crystal  symmetry  functional  result
YInBi2  No. 123  r²SCAN+rVV10  compression modulus 52 GPa
Hf3Ti3Ge2Si  No. 189  r²SCAN  formation energy from the elements -0.79 eV/atom